Calculated properties

At the DFT-r2SCAN level, tetragonal (P42/nmc) Hf0.25Zr0.75O2 with Ga on 6.25% of the cation sites and compensating vacancies on 1.56% of the O sites (stress-free, one quasi-random Zr23Hf7Ga2O63 cell) (remark: the same calculation in r2SCAN+rVV10 missed its lab check) shows a ΔE relative to the polar Pca2_1 phase of 6.3 meV per formula unit. According to HSE06 on r2SCAN+rVV10 geometries, S-doped monoclinic Hf$_{0.5}$Zr$_{0.5}$O$_{2}$ (P21/c) with S on 6.25% of anion sites (fully relaxed, single Hf$_{16}$Zr$_{16}$O$_{60}$S$_{4}$ SQS) (remark: not checked against measurements) has a ΔE relative to the polar Pca2_1 phase of -78.1 meV per formula unit.